| formula | space group | case | theory | remark | result |
|---|---|---|---|---|---|
| surface step SiI2N(C(CH3)(NCH(CH3)2))(CH(CH3)2)* → I* + SiIN(C(CH3)(NCH(CH3)2))(CH(CH3)2)* on Ni/Si-terminated NiSi (010) (cell setting b < a < c) | - | - | rev-vdW-DF2 | this method missed its lab check | activation barrier from the adsorbed reactant 0.05 eV |
| a-In–Ga–Zn–O with cation ratio In:Ga:Zn = 1:1:4 | - | In atom (neighbours O at 2.11, 2.12, 2.14, 2.18 and 2.24 Å; nearest metal Zn at 3.13 Å; 2.67 Å from the defect) at interstitial H (charge +1; as a hydroxyl; nearest metals Zn at 2.4 Å, Zn at 2.4 Å, Zn at 2.4 Å, Zn at 2.6 Å and In at 2.7 Å) | HSE06 ΔSCF on r2SCAN geometries | not checked against measurements; a learned potential made the glass; includes a lasting rearrangement of the glass; without the cell's charged background, about 0.2 eV higher per unit of positive charge | core-level In 3d binding-energy shift (relative to its element's mean in the defect-free film) 0.30 eV |
| AlH3(N(CH3)3) adsorbed on Mo(110) precovered with 2.9 (CH3)3CN per nm² | - | A = 1.75 nm² | r2SCAN+rVV10//rev-vdW-DF2 | the same calculation in rev-vdW-DF2 missed its lab check on clean surfaces; it may split as it lands | adsorption energy (negative if bound) -3.08 eV |
| wurtzite GaN | P6_3mc | Be_i–Zn_Ga complex, charge +1, Cs symmetry, local vibrational mode: the 6th highest of 7, mostly of atoms other than the defect's Be, in a phonon gap | DFT (r2SCAN) | - | share of the mode's kinetic energy (on an N 1.65 Å from the defect's Be, the higher in share of 2 such) 0.38; share of the mode's kinetic energy (on an N 1.65 Å from the defect's Be, the lower in share of 2 such) 0.37; share of the mode's kinetic energy (on the defect's Be) 0.07; share of the mode's kinetic energy (on a Ga 2.27 Å from the defect's Be, the higher in share of 2 such) 0.05; share of the mode's kinetic energy (on a Ga 2.27 Å from the defect's Be, the lower in share of 2 such) 0.04 |
| gaseous Cu(nacnac)(N2)⁺ | - | doublet, cation of: (N,N'-dimethyl-2,4-pentanediiminato)(dinitrogen)copper | ωB97X-D3(BJ) | - | Hirshfeld charge on the Cu atom 0.42 e; Hirshfeld charge on the N,N'-dimethyl-2,4-pentanediiminato ligand 0.50 e; Hirshfeld charge on the dinitrogen ligand 0.08 e; Hirshfeld spin population on the Cu atom 0.03; Hirshfeld spin population on the N,N'-dimethyl-2,4-pentanediiminato ligand 0.96; Hirshfeld spin population on the dinitrogen ligand 0.00 |
| a-In–Ga–Zn–O with cation ratio In:Ga:Zn = 3:2:1 | - | O atom (neighbours In at 2.06 Å (which has 6 O), In at 2.13 Å (5 O), Zn at 2.14 Å (5 O), In at 2.37 Å (4 O); 3.51 Å from the defect) at an O vacancy holding one H (charge -1; as H on metal; the missing O was bonded to 2 In, 1 Ga and 1 Zn; nearest metals Ga at 1.6 Å, In at 2.1 Å, In at 2.2 Å, Zn at 2.9 Å and Zn at 3.0 Å) | DFT (r2SCAN) | not checked against measurements; a learned potential made the glass; it may ionize in a larger cell; metals trap two of the electrons, and in HSE06 such forms are almost never as stable as charge +1; without the cell's charged background, about 0.2 eV higher per unit of positive charge; with the core hole its sign may differ | initial-state O 1s binding-energy shift (relative to its element's mean in the defect-free film) -0.45 eV; initial-state O 1s binding-energy shift (relative to the same atom without the defect) -0.52 eV |
| a-In–Ga–Zn–O with cation ratio In:Ga:Zn = 2:1:2 | - | In atom (neighbours O at 2.08, 2.13, 2.20, 2.46 and 2.57 Å; H at 1.75 Å; nearest metal Ga at 3.02 Å; 1.75 Å from the defect) at an O vacancy holding two H (charge +2; as one H on metal and a hydroxyl; the missing O was bonded to 2 In and 1 Zn; nearest metals In at 1.8 Å, Zn at 2.5 Å, Zn at 2.7 Å, In at 2.8 Å and Zn at 3.2 Å) | LAK on r2SCAN geometries | such values missed their lab check, which had only other elements; a learned potential made the glass; the structure isn't a minimum in HSE06; includes a lasting rearrangement of the glass | quadrupole coupling C_Q of ¹¹⁵In -385 MHz; field-gradient asymmetry η 0.27 |
| diamond cubic Si | Fd-3m | Zn_Si–Te_Si complex, charge 0, atom: Zn with 3 Si at 2.32 Å and 1 Te at 2.67 Å, part of the defect | PBEsol ΔSCF on r2SCAN geometries | such values missed their lab check, which had only other elements; one k-point can split like atoms by about 0.3 eV | core-level Zn 2p binding-energy shift (relative to Zn on Si's site at charge -2) 0.93 eV |
| a shorted capacitor of polar (Pca21) HfO2 (001) between Mo(110) electrodes | - | 8 cation planes thick, bcc Mo strained to fit the film, abrupt single-domain model, polarization counted from cubic fluorite, with 1 O removed for each outermost cation at its top interface, polarized away from the top interface | TASK on r2SCAN+rVV10 geometries | not checked against measurements | shift of the top interface's electron barrier from the stoichiometric interface's -0.31 eV |
| HfS2 (P-3m1) with V on 4.17% of the Hf sites (6.2×10²⁰ cm⁻³) | - | bulk layered crystal, periodic array of neutral dopants, at the undoped r2SCAN+rVV10 lattice, no spin-orbit coupling | TASK on r2SCAN+rVV10 geometries | not checked against measurements | theoretical mean energy of the lowest majority-spin impurity band in the gap (above the valence band edge) 0.23 eV; theoretical bottom of the lowest majority-spin impurity band in the gap (above the valence band edge) 0.17 eV; theoretical top of the lowest majority-spin impurity band in the gap (above the valence band edge) 0.29 eV; filling of the lowest majority-spin impurity band in the gap 50 %; share on V of the lowest majority-spin impurity band in the gap 72 %; share on V's neighbors of the lowest majority-spin impurity band in the gap 14 % |
| V_O + F near the Al2O3/Ge(001) interface | - | 0.4 Å deep in a-Al2O3 from interface 1 (top (001) surface of Ge) | HISS | one site in one model; one charge is only metastable; includes a wider rearrangement of the stack; the same calculation in HSE06 missed its lab check | transition level above valence band of Ge (-2/-3) 1.01 eV |
| antipolar o-ZrO2 (Pbca) with 6.25% of cation sites occupied by Mg and 12.5% by Nb | - | zero stress, one Zr26Nb4Mg2O64 special quasirandom structure (SQS) | r2SCAN+rVV10 | not checked against measurements | shortest edge of the pseudocubic cell 5.003 Å; middle edge of the pseudocubic cell 5.061 Å; longest edge of the pseudocubic cell 5.231 Å |
| ZnEt2 adsorbed on Pt(111), with a quarter layer of O in fcc hollows (2×2) | - | coverage 0.94 per nm², reacted: split into ZnC2H5 (on O and Pt) and C2H5 (on O), 1 Zn-C bond opened | vdW-DF2 | not checked against measurements; other products may be lower | reactive adsorption energy from the gas (negative if exothermic) -2.34 eV |
| TS of the protolysis Ta(NH2)3Cl2(g) + NH3(g) → Ta(NH2)4Cl(g) + HCl(g) | - | reaction path with 2S+1 = 1 | ωB97X-D3(BJ) | - | magnitude of the imaginary frequency 190 cm-1; total Hirshfeld charge on the first reactant's atoms -0.03 e |
| cubic Ni3Si | Pm-3m | vacancy-assisted Mn migration, replacing nickel, with a nickel-site vacancy as its partner | DFT (r2SCAN) | - | Bader charge of Mn (at the transition state) 0.65 e; magnetic moment of Mn (at the transition state) 3.31 μB; relaxation volume (at the transition state) 2.6 Å³; shortest Mn-Ni distance (at the transition state) 2.42 Å; shortest Mn-Si distance (at the transition state) 2.51 Å |
| Al2SiO5/GaN(0001) interface | - | Ga atom (bonded to 3 N at 1.87 to 1.89 Å; 0.0 Å from the defect's centre; 1.2 Å into the GaN from the interface at the Ga face (0001) of GaN) at a Ga dangling bond (backed by three N) (charge +1; 1.2 Å into the GaN from the interface at the Ga face (0001) of GaN) in a stack | r2SCAN ΔSCF on HSE06 geometries | atoms' shifts narrowly missed their lab check; one small model of the interface | core-level Ga 2p binding-energy shift (relative to the same atom without the defect) 1.67 eV |
| In-Zn-O in the amorphous phase (In:Zn at. ratio 1:3) | - | In atom (bonded to 6 O; 2.93 Å from the defect) at interstitial H (charge -1; as H on metal; nearest metals Zn at 1.6 Å, Zn at 1.7 Å, Zn at 2.7 Å, In at 2.9 Å and Zn at 3.2 Å) | DFT (r2SCAN) | such values missed their lab check, which had only other elements; a learned potential made the glass; usually not the lowest form at this charge; includes a lasting rearrangement of the glass | quadrupole coupling C_Q of ¹¹⁵In -259 MHz; field-gradient asymmetry η 0.17 |
| Cl substituting for Al at the coincidence θ-CuAl2–TaN interface (Al-terminated CuAl2(001), Ta-terminated WC-type TaN(0001)) | - | one solute atom per 1.08 nm², with TaN strained 0.1% and -3.7% to fit a 3:15 surface-cell match at 15° rotation | DFT-PBEsol | the same calculation in r2SCAN missed its lab check; an idealized interface, with no sites tried inside the TaN; the fracture surfaces are metastable; the conductor would break within itself first | Rice-Wang change in the work of separation per solute atom (negative if embrittling) (solute on the CuAl2 fracture surface) -2.49 eV |
| the reaction Co(acac)2(g) + 8 O2(g) → Co(s) + 10 CO2(g) + 7 H2(g) | - | acac: acetylacetonate | optB88-vdW//rev-vdW-DF2 | this method missed its lab check, putting depositions too far uphill | electronic reaction energy -30.40 eV; reaction free energy with each gas at 1 bar (200 °C) -36.09 eV; reaction free energy with each gas at 1 bar (300 °C) -37.03 eV; reaction free energy with each gas at 1 bar (400 °C) -37.99 eV |
| the transition state in the aqueous cleavage of the Mo-N bond of MoO2(OH)-NHMoO2OH (a cluster model of the oxidised surface of a nitride of Mo) by acid hydrolysis with H3O⁺ | - | 3 further explicit waters, etchant at 1 mol/L, hydrolysis; at this point: Mo-N breaks | B3LYP-D4/C-PCM | - | Mo-N distance (bond to the leaving group) 2.889 Å; magnitude of the imaginary frequency 70 cm-1 |
| 2H-AlN | - | Fe_Al, charge -1, spin 2, about Cs symmetry, nucleus: Fe with 4 N at 2.02 to 2.08 Å, part of the defect and with the most spin | r2SCAN on HSE06 geometries | transition-metal guests' couplings missed their lab check; the orbital term is left out, and may be large | isotropic ⁵⁷Fe hyperfine coupling a -10.1 MHz; axial ⁵⁷Fe hyperfine coupling b (A∥ = a + 2b) 5.26 MHz |
| gadolinium-doped wurtzite GaN (33.3% of cation sites) | - | (0001) film, +1% biaxial strain, Ga32Gd16N48 SQS cell, homogeneous polarization switching via the h-BN-like structure | DFT (LDA) | - | spontaneous polarization (half the charge switched along c) 104.1 μC/cm² |
| Sc:Hf0.5Zr0.5O2 in the antipolar Pbca phase, 12.5 cation% Sc, with compensating V_O on 3.12% of O sites | - | epitaxially strained to the (001) plane of the polar phase at +2% biaxial strain, in its own lowest-energy orientation, single Hf14Zr14Sc4O62 SQS | DFT-PBEsol | not checked against measurements | energy relative to the polar Pca21 film -14.7 meV per formula unit |
| monoclinic HfO2 | - | Mg_Hf–C_O complex, charge -1, spin 1/2, on the O site with 3 Hf at a mean 2.08 Å, about C1 symmetry, nucleus: C with 1 O at 1.39 Å, 2 Hf at 2.21 to 2.47 Å and 1 Mg at 2.34 Å, part of the defect and with the most spin | hybrid DFT (HSE06) | this charge is never the stable one | isotropic ¹³C hyperfine coupling a 63.4 MHz; axial ¹³C hyperfine coupling b (A∥ = a + 2b) 59.3 MHz; net spin on the atom (in its Voronoi cell) 0.648 electrons; net s spin on the atom (in its PAW sphere) 0.020 electrons; net p spin on the atom (in its PAW sphere) 0.328 electrons |